{"formula": "CaGa3Si", "sg": "I4mm, No. 107", "case": "(100) face", "xc": "DFT-r2SCAN", "vacuum work function [eV]": 3.88}
{"formula": "TaSe", "sg": "R-3m, No. 166", "case": "(0001) face", "xc": "r2SCAN+rVV10", "vacuum work function [eV]": 4.96}
{"formula": "Sr2La3Ge3", "sg": "P63/mcm, No. 193", "case": "(0001) face", "xc": "DFT-r2SCAN", "vacuum work function [eV]": 2.11}
{"formula": "Nd2Ni2In", "sg": "Immm, No. 71", "case": "(001) face, no spin", "xc": "DFT-r2SCAN", "vacuum work function [eV]": 2.24}
{"formula": "MgPd2Al", "sg": "Fm-3m, No. 225", "case": "(110) face", "xc": "DFT-r2SCAN", "vacuum work function [eV]": 4.39}
{"formula": "ZrSi", "sg": "I41/amd, No. 141", "case": "(112) face", "xc": "DFT-r2SCAN", "vacuum work function [eV]": 4.15}
{"formula": "Ni6IrZn3Ga2", "sg": "P-3m1, No. 164", "case": "(0001) face", "xc": "DFT-r2SCAN", "vacuum work function [eV]": 4.75}
{"formula": "Os2VAl", "sg": "Fm-3m, No. 225", "case": "(110) face", "xc": "DFT-r2SCAN", "vacuum work function [eV]": 4.87}
{"formula": "Mg3Co", "sg": "P63cm, No. 185", "case": "(10-10) face", "xc": "DFT-r2SCAN", "vacuum work function [eV]": 3.70}
{"formula": "Hf2GaAl", "sg": "C2/m, No. 12", "case": "(11-2) face", "xc": "DFT-r2SCAN", "vacuum work function [eV]": 4.64}
{"formula": "CaPd9Hg2", "sg": "Fmmm", "case": "(301) surface", "xc": "DFT-r2SCAN", "vacuum work function [eV]": 4.46}
{"formula": "Mn3ZnB4", "sg": "Pmmm", "case": "(001) surface", "xc": "DFT-PBEsol", "vacuum work function [eV]": 4.21}
{"formula": "Mo3N2", "sg": "P63/mmc, No. 194", "case": "(20-21) face", "xc": "DFT-r2SCAN", "vacuum work function [eV]": 4.77}
{"formula": "YFe3Si2", "sg": "P6/mmm", "case": "(21-32) surface", "xc": "DFT-r2SCAN", "vacuum work function [eV]": 3.97}
{"formula": "ZrSn2", "sg": "Fddd, No. 70", "case": "(100) face", "xc": "DFT-r2SCAN", "vacuum work function [eV]": 4.42}
{"formula": "2H-NbTe2", "case": "(0001) face", "xc": "r2SCAN+rVV10", "vacuum work function [eV]": 5.18}